Computed values

Q: What does N12 give for the (110) surface of Ca2Hf3O8 (C2/m) (16.4 Å film)?
A: The electron affinity χ is 1.90 eV.

Q: What does HSE06 give for the (100) surface of LaBS3 (P21/m) (10.0 Å film)?
A: The electron affinity χ is 3.60 eV.

Task: estimate the PBEsol result for the (100) facet of Rb2CdF2Cl2 (I4/mmm) (4.6 Å film).
Answer: electron affinity χ 2.33 eV

Q: What does mBEEF give for the (11-20) facet of RbCrSe2 (P-3m1) (5.7 Å film)?
A: The electron affinity χ is 3.74 eV.

Q: What does vdW-DF3-opt1 give for the (100) facet of LiZnPO4 (lithium zinc phosphate) (I-4) (7.1 Å film)?
A: The electron affinity χ is 3.98 eV.

Q: What does sX-LDA give for the (110) facet of YbBr2 (ytterbium(II) bromide) (Pnnm) (9.3 Å film) (remark: 4f levels left out)?
A: The electron affinity χ is 3.21 eV.

Q: What does r2SCAN+rVV10 give for the (010) facet of Sr3As2 (strontium arsenide) (Immm) (8.9 Å film)?
A: The electron affinity χ is 2.91 eV.

Task: estimate the vdW-DF2 result for the (100) surface of K3F2Br (Immm) (10.7 Å film).
Answer: electron affinity χ 2.22 eV

Q: What does r²SCAN give for the (110) facet of InGa2Sb3 (Cmc21) (8.6 Å film)?
A: The electron affinity χ is 3.73 eV.

Q: What does HSE12 give for the (101) facet of BaIn2Te4 (P4/nbm) (13.6 Å film)?
A: The electron affinity χ is 3.83 eV.

Task: estimate the HISS result for the (100) facet of Sr2MnTeO6 (I4/m) (11.2 Å film) (remark: not the ground state).
Answer: electron affinity χ 4.35 eV

Task: estimate the HISS result for Zr substituting for Hf (ZrHf) in a sheet of HfS2 (hafnium disulfide) (1 in 16).
Answer: electron affinity χ 4.92 eV

Task: estimate the vdW-DF2 result for the (101) surface of tetragonal YNbO4 (I41/a) (9.3 Å film).
Answer: electron affinity χ 2.33 eV

Task: estimate the MGGAC result for an isolated sheet of CdI2-type calcium iodide (2 layers).
Answer: electron affinity χ 2.56 eV

Task: estimate the HSEsol result for a (11-20)-oriented film of SrIn2SnO6 (about 11 Å thick (on the ordered crystal's own axes), with Se for the outermost O).
Answer: electron affinity χ 4.42 eV

Q: What does LDA give for the (010) facet of BaZn2Sb2 (Pnma) (4.5 Å film)?
A: The electron affinity χ is 2.99 eV.

Task: estimate the r²SCAN result for the (11-20) facet of ordered ZnS0.75Te0.25 (R3m) (5.9 Å film).
Answer: electron affinity χ 3.45 eV

Task: estimate the HISS+SOC result for the (11-20) surface of Ba2Zn2O2SeTe (P3m1) (10.5 Å film).
Answer: electron affinity χ 1.69 eV

Task: estimate the r²SCAN result for the (100) surface of Fr4TlBr5 (I4) (11.3 Å film).
Answer: electron affinity χ 1.12 eV

Q: What does HSE06 give for the (110) facet of ordered Sn0.4Ge0.2Si0.4 (C2/m) (8.2 Å film, hydrogen-capped)?
A: The electron affinity χ is 3.15 eV.

Q: What does HISS give for a (001) film of MgAs2 (about 8 Å thick, with Sb for the outermost As)?
A: The electron affinity χ is 3.20 eV.

Task: estimate the HSE06 result for an isolated sheet of ZrTi2Sn2Se10.
Answer: electron affinity χ 5.21 eV

Task: estimate the r²SCAN result for the (11-20) facet of Zn2In2O5 (R3m) (6.9 Å film).
Answer: electron affinity χ 4.58 eV

Task: estimate the N12-SX result for the (010) facet of Cu2CdSiSSe3 (Cm) (4.0 Å film).
Answer: electron affinity χ 3.34 eV